* Ag2CuMg3 [P4/mmm], in the Mg3AuAg2 lattice: DFT-r2SCAN average nearest-neighbor distance ⟨d_NN⟩ 2.836 angstrom, mean distance d_avg of the 8 nearest atoms from the Cu site 2.789 angstrom
* CdSnO2 [I-42d], on the lattice of CdZnO2: DFT-r2SCAN average nearest-neighbor distance ⟨d_NN⟩ 2.072 angstrom, mean distance d_avg of the 4 nearest atoms from the Sn site 2.065 angstrom